First-principles data

crystal  case  method  remark  transition level below conduction band (0/-2) [eV]  transition level above valence band (0/-2) [eV]
oxygen interstitial in low-density a-InGaZnO4 with a density of 5.24 g cm⁻³  peroxide site, bond lengths at q = 0: O(1)–Ga 1.94 Å, O(1)–Ga 1.97 Å, O(2)–Zn 1.97 Å, O(2)–In 2.34 Å  HISS  a learned potential made the glass; not checked against measurements, and a related check on crystals missed; one site in one model; includes a lasting rearrangement of the glass  1.28  2.25